First-principles data

compound & case & theory & remark & result \\
\hline
ClF$_3$* on rutile TiO$_2$(110) fluorinated with 5.2 on-top and 5.2 bridging F per nm² & coverage 0.87 per nm², intact & r2SCAN+rVV10 & the surface is metastable, as it has a lower form & shortest non-bonded adsorbate Cl to surface F distance 2.63 Å; largest change in d(Cl–F) from the free to the adsorbed molecule 0.029 Å \\
SiCl4 adsorbed on fluorinated α-Al2O3(0001), with 15.3 bridging F per nm² & coverage 0.73 per nm², intact & r2SCAN+rVV10 & - & shortest non-bonded adsorbate Cl to surface F distance 3.26 Å; largest change in d(Si–Cl) from the free to the adsorbed molecule 0.001 Å \\